Relaxed structures from a DFT study of these cases:
- C on O's site with added H near the interface of amorphous HfO2 on amorphous InGaZnO4
- C on O's site near the interface of amorphous HfO2 on amorphous InGaZnO4

They can include metastable forms and reference structures, such as a clean host or a free molecule. Learned potentials proposed many of the starting structures, and made any amorphous part.

A periodic cell (CGa20HHf40In20O159Zn20, net moment 1 μB), relaxed in r2SCAN:
261
Lattice="11 0 0 0 11 0 0 0 26.3517" pbc="T T T"
O 7.851 1.08 0.052
O 6.052 8.443 0.114
In 1.718 9.355 0.214
O 4.382 5.756 0.439
O 5.159 0.105 0.473
Ga 0.9 4.372 0.72
O 3.424 8.305 0.685
In 9.506 2.232 0.846
Zn 5.268 2.05 0.93
O 10.423 5.687 0.913
O 0.189 8.05 1.108
O 7.666 9.819 1.524
Zn 6.997 7.603 1.624
O 7.199 5.519 1.666
In 4.794 9.606 1.845
In 1.917 1.068 1.919
In 9.712 9.623 1.878
O 0.748 10.353 1.85
O 0.82 2.893 2.019
O 1.859 5.417 1.975
Zn 7.294 0.644 2.062
O 3.686 2.192 2.134
Ga 9.002 5.593 2.245
In 3.641 6.636 2.226
O 6.608 2.471 2.331
O 8.809 7.536 2.347
Ga 0.637 6.802 2.419
O 9.255 3.743 2.552
O 9.26 0.963 2.653
Zn 6.164 4.272 2.78
O 5.361 7.794 2.795
Zn 2.934 3.795 2.865
O 3.196 10.477 2.954
O 1.948 7.865 3.131
O 4.506 4.899 3.426
O 5.917 10.879 3.376
Zn 4.388 1.054 3.599
Ga 1.501 9.616 3.588
O 10.473 6 3.654
Zn 8.184 2.584 3.792
In 0.097 3.922 3.801
O 10.372 9.42 3.995
O 1.231 0.61 4.147
O 7.705 5.992 4.516
In 9.155 7.654 4.54
In 10.22 0.585 4.598
O 1.998 4.004 4.567
In 5.806 7.183 4.75
Ga 6.896 10.378 4.829
O 3.661 6.815 4.911
O 6.805 3.231 5.022
O 7.311 8.645 4.97
O 9.967 2.799 5.135
O 8.258 0.593 5.309
O 3.843 1.796 5.291
In 3.669 4.785 5.532
O 1.877 9.329 5.551
Ga 7.279 4.786 5.841
In 2.381 0.435 5.925
Zn 5.503 2.15 6.064
Ga 3.033 7.959 6.15
O 5.993 0.051 6.306
O 5.647 5.575 6.273
O 9.829 7.613 6.547
H 1.711 2.48 6.563
O 4.812 8.399 6.682
O 0.469 0.716 6.906
Ga 10.447 3.208 6.943
Zn 0.474 8.517 6.905
Ga 7.754 0.922 7.128
C 1.01 2.113 7.334
O 8.289 4.834 7.387
O 10.934 4.95 7.371
O 1.954 7.363 7.504
Ga 4.988 10.044 7.485
O 3.26 4.478 7.551
O 6.443 2.172 7.735
Ga 9.559 6.189 7.67
Zn 5.604 6.874 7.729
O 3.246 10.63 7.683
O 9.136 2.14 7.84
O 8.555 10.497 8.019
Zn 1.665 5.501 8.076
In 10.316 0.408 8.688
O 7.285 7.175 8.664
O 0.534 9.492 8.733
In 7.725 3.443 8.955
O 5.856 10.358 9.032
Zn 1.908 2.177 9.092
O 4.52 6.398 9.239
Ga 2.357 9.941 9.194
Ga 4.141 4.476 9.257
In 7.613 9.114 9.264
Zn 5.448 1.345 9.411
O 10.209 6.696 9.381
O 3.866 2.608 9.52
O 6.042 4.429 10.022
O 3.639 8.867 9.955
O 2.38 5.344 10.087
Ga 10.887 8.328 10.092
O 2.021 0.384 10.224
O 7.091 1.94 10.32
Ga 3.144 7.094 10.493
O 9.977 0.997 10.611
O 8.997 3.949 10.574
In 6.315 6.532 10.563
O 9.283 9.069 10.638
Ga 9.628 5.657 10.812
O 1.341 2.677 10.947
O 1.401 7.909 11.055
O 6.477 8.696 11.075
Ga 4.9 9.751 11.102
O 4.992 0.579 11.247
In 8.118 0.554 11.412
In 3.342 1.78 11.515
Zn 0.63 0.587 11.638
Ga 1.703 4.341 11.623
O 8.17 6.403 11.634
Zn 6.662 3.281 11.734
O 0.009 5.146 11.9
O 4.51 6.702 11.855
O 3.509 3.865 12.098
In 9.793 3.121 12.395
In 8.582 8.4 12.585
O 0.254 9.91 12.59
O 4.226 9.354 12.792
O 7.858 2.105 12.921
Ga 4.424 5.196 12.879
Ga 1.052 8.288 12.963
O 6.155 4.5 13.147
O 8.004 10.429 13.102
O 2.607 0.955 13.283
O 10.763 1.543 13.272
O 10.392 7.422 13.33
O 2.005 6.663 13.442
Zn 5.523 8.209 13.505
O 1.242 3.889 13.584
Zn 7.762 5.726 13.685
O 7.211 7.56 13.86
O 9.397 4.529 13.957
Zn 10.274 10.686 13.993
Hf 0.228 5.656 14.102
Zn 3.268 10.286 14.143
Hf 1.45 2.103 14.459
Hf 7.426 0.934 14.67
O 4.237 5.488 14.709
O 1.84 8.827 14.736
O 5.661 2.234 15.091
Hf 2.975 7.106 15.265
O 4.702 8.177 15.332
Hf 5.654 4.214 15.398
O 8.986 10.857 15.431
O 0.685 0.293 15.531
O 7.345 5.152 15.644
O 8.457 2.331 15.736
O 6.083 10.806 15.745
O 2.905 2.596 15.838
O 1.646 5.616 15.83
O 0.133 2.785 15.934
O 10.196 5.987 15.879
O 3.35 10.702 16.045
Hf 9.178 4.25 16.183
Hf 4.516 1.236 16.528
Hf 10.034 1.153 16.588
Hf 1.307 9.712 16.712
Hf 5.828 9.016 16.777
O 7.509 8.034 16.928
O 2.39 7.831 17.135
O 10.789 8.245 17.119
O 5.383 4.293 17.34
Hf 0.58 6.392 17.426
Hf 1.763 3.349 17.459
O 10.872 4.33 17.648
O 10.479 10.591 17.841
O 5.08 7.397 17.927
O 5.848 1.47 18.034
O 8.302 4.621 17.957
Hf 9.034 8.754 18.133
Hf 6.74 6.101 18.158
O 9.334 1.983 18.305
O 3.465 2.276 18.258
O 2.253 10.257 18.343
O 2.102 5.139 18.546
O 5.092 9.922 18.516
O 1.024 1.966 18.63
O 7.953 10.399 18.563
Hf 3.539 8.495 19.008
Hf 5.205 3.215 19.144
O 8.111 7.185 19.198
Hf 9.818 3.794 19.305
O 10.586 6.125 19.313
Hf 9.657 0.429 19.642
Hf 6.3 0.252 19.737
Hf 2.55 0.841 19.669
O 5.843 5.289 19.712
O 1.664 7.776 19.689
O 9.972 8.906 19.979
O 6.837 2.51 20.146
O 4.551 1.277 20.366
Hf 1.383 5.767 20.362
O 0.502 0.172 20.606
O 8.639 4.798 20.554
O 2.988 9.928 20.609
O 0.426 4.033 20.715
O 4.259 7.598 20.658
O 9.682 2.212 20.765
O 4.154 3.835 20.785
O 8.094 0.184 20.919
Hf 9.261 6.723 20.907
Hf 0.795 9.124 21.03
O 2.263 1.999 21.367
O 5.973 9.93 21.436
Hf 4.67 5.724 21.587
Hf 7.514 3.552 21.715
O 0.166 7.035 21.747
O 7.887 7.848 21.848
Hf 0.376 2.241 21.862
O 2.546 5.933 21.981
Hf 4.176 9.229 22.247
Hf 4.111 2.337 22.311
O 6.513 5.217 22.289
Hf 7.885 9.797 22.387
O 2.077 8.697 22.597
O 10.053 9.572 22.564
O 4.022 0.227 22.831
O 6.146 2.42 22.853
O 8.966 5.698 22.873
O 5.086 7.402 23.089
O 4.151 4.298 23.21
O 8.683 2.94 23.25
O 0.609 0.833 23.448
Hf 1.536 6.971 23.442
O 0.39 3.412 23.51
Hf 7.242 6.751 23.546
O 8.496 0.149 23.999
O 7.241 8.784 24.112
O 3.24 2.118 24.277
Hf 9.699 4.444 24.323
Hf 10.381 10.448 24.358
O 3.939 9.277 24.514
O 6.102 0.327 24.57
Hf 7.282 2.022 24.566
O 0.095 6.047 24.597
O 2.959 6.36 24.698
Hf 4.106 0.252 24.858
O 5.889 5.862 24.88
O 0.606 8.659 24.868
Hf 1.198 2.093 24.998
Hf 4.022 4.387 25.177
O 8.479 6.368 25.279
Hf 4.581 7.446 25.33
O 8.263 3.615 25.622
O 5.585 3.083 25.674
Hf 10.153 7.317 25.849
Hf 7.264 10.047 25.783
O 10.764 0.86 25.905
O 10.766 3.407 25.929
O 9.29 9.281 25.875
O 2.282 3.71 26.004
O 2.365 0.41 26.115
Zn 6.947 4.933 26.205

A periodic cell (CGa20HHf40In20O159Zn20, charge -1), relaxed in r2SCAN:
261
Lattice="11 0 0 0 11 0 0 0 26.3517" pbc="T T T"
O 7.881 1.169 0.082
O 6.063 8.433 0.123
In 1.727 9.349 0.247
O 5.202 0.086 0.438
O 4.375 5.739 0.423
Ga 0.824 4.383 0.685
O 3.445 8.3 0.667
O 10.33 5.602 0.823
Zn 5.235 2.043 0.869
In 9.618 2.131 0.951
O 0.21 7.976 1.135
O 7.676 9.863 1.502
Zn 6.95 7.474 1.583
O 7.156 5.4 1.689
In 4.858 9.595 1.836
In 1.89 1.08 1.928
O 0.686 2.858 1.94
In 9.709 9.555 1.873
O 0.766 10.319 1.873
O 3.596 2.272 2.004
O 1.819 5.418 1.954
Zn 7.317 0.654 2.129
Ga 8.986 5.53 2.197
In 3.656 6.618 2.2
O 8.754 7.462 2.268
O 6.319 2.301 2.49
Ga 0.683 6.837 2.518
O 9.175 3.679 2.603
O 9.265 0.9 2.735
Zn 2.965 3.848 2.835
O 5.358 7.763 2.795
O 3.266 10.583 2.805
Zn 6.261 4.177 2.975
O 2.035 7.894 3.132
Zn 4.596 1.256 3.44
O 4.534 4.905 3.449
O 5.902 10.783 3.401
O 10.46 5.952 3.604
Ga 1.747 9.704 3.585
In 0.085 3.863 3.773
O 10.282 9.264 3.907
Zn 8.344 2.443 4.003
O 1.228 0.646 4.113
O 1.987 4.005 4.513
O 7.657 6 4.5
In 9.096 7.607 4.528
In 10.223 0.291 4.699
In 5.751 7.18 4.775
Ga 6.83 10.356 4.892
O 6.872 3.314 4.974
O 3.633 6.797 4.972
O 7.269 8.626 5.042
O 3.972 2.008 5.133
O 10.086 2.683 5.142
O 8.15 0.655 5.282
O 2.175 9.562 5.425
In 3.659 4.748 5.523
In 2.392 0.848 5.935
Ga 7.306 4.843 5.883
Zn 5.571 2.202 6.04
Ga 2.975 8.048 6.112
O 5.644 5.562 6.293
O 5.944 0.06 6.366
O 9.874 7.455 6.474
O 10.541 10.495 6.588
O 4.77 8.395 6.72
Ga 10.705 2.973 6.912
Zn 0.318 8.77 6.852
Ga 7.744 0.957 7.131
H 0.738 0.771 7.255
O 0.059 4.748 7.378
O 8.3 4.901 7.422
O 1.775 7.453 7.365
C 1.118 1.783 7.47
Ga 4.911 10.049 7.514
O 3.293 4.511 7.556
Ga 9.761 6.051 7.592
O 6.449 2.235 7.716
Zn 5.517 6.869 7.742
O 3.204 10.658 7.692
O 9.16 2.163 7.76
Zn 1.724 5.585 8.025
O 8.32 10.679 8.321
In 10.295 0.369 8.574
O 7.154 7.209 8.714
In 7.793 3.448 8.922
O 0.583 9.54 8.908
Zn 2.005 2.107 9.145
O 5.707 10.342 9.121
Ga 2.388 9.981 9.224
Ga 4.15 4.472 9.271
O 4.487 6.377 9.283
O 10.253 6.65 9.338
In 7.527 9.104 9.319
Zn 5.482 1.345 9.438
O 3.928 2.615 9.566
O 6.081 4.433 10.024
O 3.615 8.834 9.988
O 2.367 5.336 10.092
Ga 10.899 8.3 10.104
O 7.138 1.956 10.28
O 2.231 0.353 10.396
O 10.025 0.945 10.548
Ga 3.124 7.084 10.544
O 9.027 3.94 10.57
In 6.302 6.525 10.581
O 9.264 8.985 10.632
Ga 9.64 5.657 10.785
O 1.372 2.648 10.972
O 1.377 7.831 11.105
O 6.458 8.704 11.145
Ga 4.882 9.795 11.087
O 5.119 0.617 11.364
In 8.178 0.583 11.362
Zn 0.659 0.589 11.577
In 3.424 1.779 11.588
Ga 1.702 4.326 11.611
O 8.18 6.382 11.63
Zn 6.698 3.3 11.7
O 0.007 5.144 11.905
O 4.516 6.702 11.895
O 3.511 3.877 12.111
In 9.824 3.144 12.401
In 8.573 8.393 12.576
O 0.287 9.925 12.582
O 4.187 9.359 12.771
O 7.886 2.124 12.894
Ga 4.433 5.187 12.902
Ga 1.056 8.3 12.977
O 6.167 4.493 13.15
O 8.072 10.456 13.057
O 10.785 1.545 13.248
O 10.392 7.434 13.347
O 2.69 0.997 13.372
Zn 5.5 8.197 13.445
O 2.014 6.672 13.471
O 1.24 3.897 13.591
Zn 7.769 5.733 13.68
O 7.196 7.564 13.849
Zn 10.248 10.702 13.939
O 9.404 4.539 13.966
Hf 0.237 5.669 14.107
Zn 3.289 10.283 14.16
Hf 1.446 2.106 14.462
Hf 7.426 0.952 14.636
O 4.248 5.486 14.73
O 1.841 8.835 14.756
O 5.661 2.243 15.083
Hf 2.984 7.111 15.279
O 4.707 8.189 15.306
Hf 5.677 4.22 15.398
O 8.98 10.868 15.404
O 0.687 0.306 15.534
O 7.358 5.172 15.645
O 8.444 2.342 15.716
O 6.093 10.819 15.726
O 1.656 5.618 15.847
O 2.895 2.603 15.857
O 0.115 2.796 15.937
O 10.205 5.997 15.883
O 3.373 10.695 16.069
Hf 9.193 4.255 16.18
Hf 4.517 1.251 16.527
Hf 10.022 1.155 16.57
Hf 1.306 9.726 16.713
Hf 5.821 9.031 16.755
O 7.509 8.059 16.922
O 2.391 7.843 17.145
O 10.789 8.258 17.121
O 5.397 4.295 17.339
Hf 0.585 6.407 17.431
Hf 1.767 3.363 17.468
O 10.881 4.345 17.65
O 10.477 10.604 17.832
O 8.307 4.633 17.946
O 5.078 7.406 17.905
O 5.849 1.478 18.035
Hf 6.74 6.113 18.147
Hf 9.034 8.768 18.133
O 9.334 1.996 18.286
O 3.469 2.289 18.268
O 2.247 10.275 18.349
O 5.104 9.927 18.514
O 1.027 1.988 18.649
O 2.107 5.153 18.557
O 7.959 10.419 18.566
Hf 3.539 8.513 19.004
Hf 5.213 3.226 19.148
O 8.106 7.201 19.195
Hf 9.821 3.801 19.297
O 10.586 6.146 19.31
Hf 9.661 0.444 19.636
Hf 6.307 0.261 19.741
Hf 2.551 0.859 19.679
O 5.838 5.308 19.701
O 1.664 7.793 19.693
O 9.972 8.924 19.977
O 6.847 2.53 20.152
O 4.56 1.292 20.371
Hf 1.381 5.784 20.368
O 8.63 4.811 20.525
O 0.504 0.18 20.605
O 4.263 7.615 20.646
O 2.995 9.945 20.609
O 9.694 2.224 20.74
O 0.417 4.055 20.721
O 4.156 3.848 20.78
O 8.104 0.195 20.925
Hf 9.257 6.728 20.904
Hf 0.791 9.138 21.032
O 2.261 2.011 21.382
O 5.979 9.944 21.435
Hf 4.672 5.743 21.582
Hf 7.535 3.573 21.723
O 0.159 7.047 21.748
Hf 0.37 2.263 21.873
O 7.905 7.866 21.859
O 2.546 5.959 21.979
Hf 4.182 9.245 22.243
Hf 4.122 2.358 22.314
O 6.511 5.234 22.279
Hf 7.893 9.811 22.404
O 2.073 8.717 22.599
O 10.058 9.575 22.575
O 4.028 0.251 22.83
O 8.951 5.671 22.844
O 6.163 2.459 22.86
O 5.08 7.412 23.069
O 8.75 2.896 23.203
O 4.142 4.317 23.196
Hf 1.528 6.989 23.447
O 0.594 0.84 23.452
O 0.424 3.426 23.508
Hf 7.242 6.763 23.554
O 8.514 0.148 24.035
O 7.212 8.814 24.114
O 3.257 2.151 24.294
Hf 9.691 4.45 24.313
Hf 10.399 10.428 24.381
O 3.971 9.29 24.49
O 6.121 0.374 24.567
Hf 7.336 2.042 24.551
O 0.091 6.048 24.587
O 2.955 6.374 24.693
Hf 4.12 0.263 24.856
O 5.879 5.89 24.873
O 0.621 8.65 24.891
Hf 1.195 2.079 24.999
Hf 3.966 4.391 25.159
O 8.47 6.448 25.235
Hf 4.585 7.458 25.314
O 8.173 3.722 25.483
O 5.561 3.13 25.682
Hf 7.265 10.08 25.797
O 10.811 0.798 25.937
O 10.696 3.335 25.895
Hf 10.148 7.299 25.864
O 9.301 9.277 25.889
O 2.208 3.752 25.966
O 2.382 0.4 26.088
Zn 6.793 4.856 26.238

A periodic cell (CGa20HHf40In20O159Zn20, charge +3), relaxed in r2SCAN:
261
Lattice="11 0 0 0 11 0 0 0 26.3517" pbc="T T T"
O 7.823 1.044 0.023
O 6.028 8.446 0.081
In 1.694 9.371 0.189
O 5.126 0.122 0.495
O 4.41 5.7 0.478
Ga 0.911 4.368 0.714
O 3.4 8.314 0.681
In 9.483 2.221 0.754
Zn 5.173 2.061 0.89
O 10.442 5.693 0.912
O 0.208 8.049 1.095
O 7.64 9.786 1.514
O 7.211 5.556 1.592
Zn 6.982 7.632 1.592
In 9.693 9.547 1.778
In 4.756 9.616 1.846
In 1.932 1.079 1.855
O 0.716 10.39 1.881
Zn 7.18 0.638 1.958
O 0.823 2.884 2.022
O 1.846 5.407 2.011
O 3.67 2.213 2.186
Ga 8.999 5.597 2.219
In 3.6 6.665 2.162
O 6.497 2.533 2.309
O 8.797 7.515 2.334
Ga 0.636 6.819 2.436
Zn 5.976 4.37 2.453
O 9.106 1.045 2.558
O 9.264 3.77 2.555
O 5.321 7.79 2.784
Zn 2.916 3.824 2.888
O 3.166 10.517 2.974
O 1.952 7.879 3.168
O 5.896 10.9 3.375
O 4.501 4.965 3.472
Zn 8.029 2.675 3.598
Ga 1.499 9.644 3.607
Zn 4.352 1.063 3.653
O 10.483 6.004 3.667
In 0.102 3.924 3.771
O 10.335 9.372 3.917
In 10.108 0.514 4.299
O 1.161 0.584 4.266
O 7.736 5.932 4.512
In 9.132 7.631 4.511
O 1.99 3.938 4.616
In 5.79 7.045 4.676
Ga 6.886 10.304 4.788
O 7.254 8.558 4.941
O 10.158 2.58 5.064
O 3.631 6.8 5.071
O 7.028 3.09 5.184
O 8.328 0.379 5.331
O 3.855 1.84 5.374
In 3.647 4.748 5.565
O 1.822 9.399 5.586
Ga 7.37 4.736 5.857
In 2.267 0.625 6.025
Zn 5.572 2.127 6.074
Ga 3.087 8.133 6.138
O 6.024 0.061 6.267
O 5.712 5.514 6.278
O 9.819 7.589 6.537
O 4.863 8.46 6.686
Ga 10.567 2.741 6.813
Zn 0.458 8.465 6.904
Ga 7.784 0.82 7.092
O 0.648 5.357 7.131
O 8.443 4.872 7.412
O 0.883 1.454 7.502
Ga 4.984 10.115 7.453
O 3.346 4.506 7.618
C 0.196 4.363 7.691
Zn 5.555 6.876 7.678
O 2.149 7.787 7.708
O 3.232 10.678 7.678
O 9.203 1.991 7.805
O 6.531 2.119 7.756
Ga 8.972 6.623 7.84
O 8.615 10.451 8.058
Zn 2.248 5.982 8.257
O 7.348 7.268 8.511
O 0.46 9.514 8.696
In 10.361 0.377 8.792
H 0.202 4.345 8.807
In 7.811 3.382 8.932
O 5.86 10.394 8.992
Zn 2.046 2.026 9.063
Ga 2.358 9.809 9.135
O 4.592 6.409 9.248
Ga 4.271 4.431 9.302
O 10.167 6.702 9.316
In 7.565 9.193 9.313
Zn 5.51 1.323 9.435
O 3.922 2.557 9.467
O 6.114 4.415 9.986
O 3.652 8.863 10.046
Ga 10.851 8.332 10.081
O 1.968 0.289 10.159
O 2.479 5.405 10.153
O 7.145 1.919 10.338
O 9.076 3.92 10.515
In 6.304 6.51 10.641
O 9.259 9.081 10.629
O 10.009 1.014 10.678
Ga 3.17 7.133 10.671
O 1.399 2.683 10.811
Ga 9.664 5.637 10.793
O 1.37 7.931 11.031
O 6.442 8.651 11.007
Ga 4.899 9.73 11.199
O 4.991 0.561 11.259
In 8.167 0.558 11.476
In 3.343 1.754 11.515
Ga 1.735 4.308 11.606
O 8.199 6.411 11.556
Zn 0.682 0.494 11.694
Zn 6.686 3.245 11.753
O 0.054 5.127 11.851
O 4.539 6.674 11.894
O 3.555 3.832 12.047
In 9.823 3.091 12.38
In 8.647 8.389 12.602
O 0.137 9.822 12.581
O 7.871 2.092 12.939
Ga 4.425 5.161 12.908
O 4.308 9.333 12.893
Ga 1.035 8.242 12.976
O 6.17 4.491 13.109
O 7.831 10.363 13.061
O 2.496 0.869 13.196
O 10.756 1.495 13.252
O 10.402 7.344 13.318
O 2.05 6.629 13.381
O 1.258 3.812 13.527
Zn 7.79 5.682 13.703
O 7.278 7.515 13.823
Zn 5.637 8.322 13.757
O 9.43 4.497 13.911
Zn 10.284 10.658 14.031
Hf 0.274 5.603 14.092
Zn 3.254 10.268 14.164
Hf 1.429 2.044 14.479
Hf 7.349 0.893 14.662
O 4.262 5.463 14.719
O 1.845 8.79 14.695
O 5.601 2.189 15.085
Hf 3.03 7.117 15.261
Hf 5.655 4.165 15.416
O 8.912 10.81 15.377
O 0.612 0.242 15.515
O 4.751 8.175 15.483
O 7.367 5.065 15.603
O 8.397 2.286 15.731
O 6.007 10.754 15.727
O 2.874 2.555 15.831
O 1.67 5.62 15.778
O 0.081 2.742 15.9
O 10.218 5.914 15.854
O 3.208 10.72 16.036
Hf 9.187 4.198 16.168
Hf 4.49 1.157 16.544
Hf 9.949 1.113 16.559
Hf 1.284 9.664 16.698
O 7.548 7.757 16.895
Hf 5.998 9.035 16.971
O 2.403 7.798 17.119
O 10.788 8.181 17.079
O 5.397 4.313 17.345
Hf 0.595 6.341 17.397
Hf 1.75 3.273 17.476
O 10.878 4.269 17.651
O 10.327 10.522 17.784
O 8.317 4.564 17.947
O 5.875 1.485 17.999
Hf 6.779 6.058 18.148
O 5.168 7.458 18.052
Hf 9.008 8.637 18.099
O 9.298 1.894 18.305
O 3.458 2.224 18.252
O 7.529 10.03 18.267
O 2.118 10.195 18.372
O 2.111 5.08 18.521
O 4.884 10.037 18.463
O 0.988 1.876 18.626
Hf 3.531 8.473 19.001
Hf 5.212 3.2 19.139
O 8.139 7.122 19.237
Hf 9.807 3.699 19.289
O 10.602 6.116 19.298
Hf 9.832 0.353 19.643
Hf 6.283 0.231 19.653
Hf 2.581 0.78 19.667
O 5.864 5.242 19.73
O 1.683 7.72 19.679
O 9.998 9.001 19.906
O 6.839 2.478 20.143
Hf 1.39 5.717 20.333
O 4.567 1.255 20.353
O 0.591 0.143 20.648
O 8.669 4.724 20.557
O 3 9.887 20.598
O 8.133 0.024 20.663
O 0.417 3.995 20.692
O 4.263 7.585 20.672
O 9.734 2.117 20.757
O 4.147 3.817 20.769
Hf 9.275 6.641 20.916
Hf 0.828 9.069 21.006
O 2.285 1.986 21.33
O 5.985 9.937 21.416
Hf 4.67 5.704 21.557
Hf 7.467 3.555 21.703
O 0.172 7.024 21.73
Hf 0.409 2.217 21.848
O 7.915 7.826 21.825
O 2.543 5.894 21.966
Hf 4.191 9.21 22.231
Hf 4.108 2.321 22.29
O 6.507 5.226 22.291
Hf 7.897 9.778 22.303
O 10.063 9.577 22.518
O 2.095 8.662 22.588
O 4.012 0.212 22.816
O 6.135 2.388 22.843
O 8.967 5.684 22.865
O 5.09 7.41 23.101
O 8.663 2.938 23.217
O 4.156 4.28 23.195
O 0.629 0.817 23.445
Hf 1.556 6.935 23.414
O 0.395 3.396 23.498
Hf 7.242 6.757 23.527
O 8.488 0.15 23.936
O 7.27 8.785 24.066
O 3.232 2.11 24.267
Hf 9.713 4.412 24.281
Hf 10.376 10.44 24.307
Hf 7.272 1.989 24.529
O 3.919 9.267 24.514
O 6.086 0.294 24.566
O 0.102 6.024 24.572
O 2.96 6.332 24.718
Hf 4.098 0.241 24.83
O 5.879 5.857 24.868
O 0.596 8.655 24.852
Hf 1.2 2.092 24.984
Hf 4.03 4.366 25.154
O 8.483 6.362 25.266
Hf 4.573 7.442 25.296
O 5.585 3.06 25.649
O 8.285 3.57 25.611
Hf 7.261 10.016 25.739
Hf 10.172 7.287 25.818
O 10.754 0.855 25.884
O 10.781 3.416 25.918
O 9.291 9.269 25.864
O 2.3 3.685 26.025
O 2.36 0.408 26.12
Zn 7.016 4.952 26.122
